Simulation summary

compound	system	theory	density of states within about 0.2 eV of the Fermi level [states/eV per atom]	spin polarisation near the Fermi level [%]	largest spin moment on one atom [μB]	energy relative to the unstrained cell [meV/atom]	uniaxial stress, positive in tension [GPa]
cubic perovskite BaFeO3	-1.2% uniaxial strain along [111]	r²SCAN	0.132	66.02	3.446	1.758	-3.549